Formula, Space group, System, Functional, Result
FeAs2, Pnnm, holes, HSE06 + spin-orbit coupling, Seebeck coefficient at 600 K (doping 1e+20 per cm³) 270 μV/K; Seebeck coefficient at 600 K (doping 1e+21 per cm³) 147 μV/K
hafnium silicon telluride, No. 129, electron transport, HSE06 + spin-orbit coupling, Seebeck coefficient at 600 K (doping 1e+19 per cm³) -3 μV/K; Seebeck coefficient at 600 K (doping 1e+21 per cm³) 0 μV/K
Na2PdH4, I4/mmm, holes, HSE06 + spin-orbit coupling, Seebeck coefficient at 600 K (doping 1e+18 per cm³) 781 μV/K; Seebeck coefficient at 600 K (doping 1e+19 per cm³) 583 μV/K; Seebeck coefficient at 600 K (doping 1e+20 per cm³) 386 μV/K; Seebeck coefficient at 600 K (doping 1e+21 per cm³) 198 μV/K
calcium metaborate(I), -, positive charge carriers (holes), HSE06 + spin-orbit coupling, Seebeck coefficient at 600 K (doping 1e+18 per cm³) 769 μV/K; Seebeck coefficient at 600 K (doping 1e+19 per cm³) 570 μV/K; Seebeck coefficient at 600 K (doping 1e+20 per cm³) 374 μV/K; Seebeck coefficient at 600 K (doping 1e+21 per cm³) 189 μV/K
Zn4InGaO7, P63/mmc, electrons, HSE06 + spin-orbit coupling, Seebeck coefficient at 600 K (doping 1e+18 per cm³) -406 μV/K; Seebeck coefficient at 600 K (doping 1e+19 per cm³) -215 μV/K; Seebeck coefficient at 600 K (doping 1e+20 per cm³) -71 μV/K
Bi2Ba5OTe, No. 123, electron transport, HSE06 + spin-orbit coupling, Seebeck coefficient at 600 K (doping 1e+18 per cm³) -337 μV/K; Seebeck coefficient at 600 K (doping 1e+19 per cm³) -238 μV/K; Seebeck coefficient at 600 K (doping 1e+20 per cm³) -107 μV/K; Seebeck coefficient at 600 K (doping 1e+21 per cm³) -73 μV/K
rhombohedral antimony telluride, -, electron transport, HSE06 + spin-orbit coupling, Seebeck coefficient at 600 K (doping 1e+18 per cm³) -21 μV/K
scrutinyite (lead dioxide), -, positive charge carriers (holes), HSE06 + spin-orbit coupling, Seebeck coefficient at 600 K (doping 1e+18 per cm³) -155 μV/K; Seebeck coefficient at 600 K (doping 1e+19 per cm³) -4 μV/K; Seebeck coefficient at 600 K (doping 1e+20 per cm³) 344 μV/K; Seebeck coefficient at 600 K (doping 1e+21 per cm³) 191 μV/K
NASICON-type PbTi4P6O24, -, positive charge carriers (holes), HSE06 + spin-orbit coupling, Seebeck coefficient at 600 K (doping 1e+18 per cm³) 726 μV/K; Seebeck coefficient at 600 K (doping 1e+19 per cm³) 528 μV/K; Seebeck coefficient at 600 K (doping 1e+20 per cm³) 332 μV/K
half-Heusler TiIrSb, F-43m, electrons, HSE06 + spin-orbit coupling, Seebeck coefficient at 600 K (doping 1e+18 per cm³) -749 μV/K; Seebeck coefficient at 600 K (doping 1e+19 per cm³) -551 μV/K; Seebeck coefficient at 600 K (doping 1e+20 per cm³) -355 μV/K; Seebeck coefficient at 600 K (doping 1e+21 per cm³) -173 μV/K
HgCu2SiSe4, No. 121, positive charge carriers (holes), HSE06 + spin-orbit coupling, Seebeck coefficient at 600 K (doping 1e+18 per cm³) 622 μV/K; Seebeck coefficient at 600 K (doping 1e+19 per cm³) 425 μV/K; Seebeck coefficient at 600 K (doping 1e+20 per cm³) 243 μV/K; Seebeck coefficient at 600 K (doping 1e+21 per cm³) 116 μV/K
zinc sulfide, No. 156, positive charge carriers (holes), HSE06 + spin-orbit coupling, Seebeck coefficient at 600 K (doping 1e+18 per cm³) 664 μV/K; Seebeck coefficient at 600 K (doping 1e+19 per cm³) 467 μV/K; Seebeck coefficient at 600 K (doping 1e+20 per cm³) 276 μV/K; Seebeck coefficient at 600 K (doping 1e+21 per cm³) 114 μV/K
Heusler InAg2Li, -, electron transport, HSE06 + spin-orbit coupling, Seebeck coefficient at 600 K (doping 1e+18 per cm³) 1 μV/K; Seebeck coefficient at 600 K (doping 1e+19 per cm³) 1 μV/K; Seebeck coefficient at 600 K (doping 1e+20 per cm³) 1 μV/K; Seebeck coefficient at 600 K (doping 1e+21 per cm³) 1 μV/K
Ba2SrBN3, P4/mmm, holes, HSE06 + spin-orbit coupling, Seebeck coefficient at 600 K (doping 1e+18 per cm³) 738 μV/K; Seebeck coefficient at 600 K (doping 1e+19 per cm³) 540 μV/K; Seebeck coefficient at 600 K (doping 1e+20 per cm³) 345 μV/K; Seebeck coefficient at 600 K (doping 1e+21 per cm³) 170 μV/K
2-manganese tetraphosphide, -, positive charge carriers (holes), HSE06 + spin-orbit coupling, Seebeck coefficient at 600 K (doping 1e+18 per cm³) 737 μV/K; Seebeck coefficient at 600 K (doping 1e+19 per cm³) 539 μV/K; Seebeck coefficient at 600 K (doping 1e+20 per cm³) 344 μV/K; Seebeck coefficient at 600 K (doping 1e+21 per cm³) 164 μV/K
Cu2YLaO2S2, No. 99, electron transport, HSE06 + spin-orbit coupling, Seebeck coefficient at 600 K (doping 1e+19 per cm³) -282 μV/K; Seebeck coefficient at 600 K (doping 1e+20 per cm³) -120 μV/K